First-principles data

[CHGNet 0.3.0 (machine-learned potential)] rutile VO₂, (001) surface plane, 4.3-Å-thick slab: surface energy = 1.22 J/m2